Simulation summary

compound	case	functional	remark	activation barrier (from the adsorbed state) [eV]	transition-state energy (relative to the separated reactants) [eV]	reverse barrier [eV]
amorphous SiO2 with an OH coverage of 4.1 nm⁻²	etch step (*O)2SiF2 + HCl(g) → (*O)SiClF2 + *OH (HCl breaking the Si-O back bond; once the site has reacted with 1 HF), site with one Si atom initially bonded to two F (1.57, 1.58 Å) and two O (1.59, 1.61 Å), 1.45 nm² surface cell	rev-vdW-DF2//r2SCAN+rVV10	r2SCAN+rVV10 missed its lab check on barriers; one patch of a glass that a learned potential made; one site of one small amorphous model; the surface is metastable, as it has a lower form	1.32	0.93	0.96